## SiO2(101) (α-cristobalite, single SiOH: 4.9 nm⁻²), N atom (in a molecule with no bond to the surface; bonded to H and 2 C; donating an H bond to O) of intact adsorbed imidazole, adsorbed at a surface density of 0.61 × 10¹⁴ per cm²
PBEsol ΔSCF on r2SCAN+rVV10 geometries results
remark: its lab check passed, but had no case like this
core-level N 1s binding energy (from the vacuum level of the adsorbate-free surface, calibrated to one measured line): 406.26 eV

## NH2- and NH-covered beta-phase Si3N4(0001) (6.0 and 6.0 per nm², respectively), surface N atom (bonded to 2 H, and to C of the adsorbate; 1.8 Å above the adsorbate-free surface's top heavy atom) beside reacted HCHO (turned into CH4NO (with NH2 from the slab, on Si)), adsorbed at a surface density of 0.67 × 10¹⁴ per cm²
PBEsol ΔSCF on r2SCAN+rVV10 geometries results
remark: its lab check passed, but had no case like this; other products may be lower
core-level N 1s binding energy (from the vacuum level of the adsorbate-free surface, calibrated to one measured line): 403.26 eV
core-level N 1s binding-energy shift (relative to the substrate's own line): 2.71 eV